Simulation summary

CuZn₂ in Cmcm was studied in r2SCAN meta-GGA, where its interband ε2 at 0.5 eV equals 37, its interband ε2 at 0.75 eV equals 9.0, its interband ε2 at 1 eV equals 4.3, its interband ε2 at 1.25 eV equals 2.6, its interband ε2 at 1.5 eV equals 3.3 and its interband ε2 at 2 eV equals 5.1.

Within r²SCAN+U, Cr₄OF₁₁ in P-1 is found to have an average QTAIM charge of Cr of 2.12 e, an average QTAIM charge of O of -0.81 e and an average QTAIM charge of F of -0.70 e.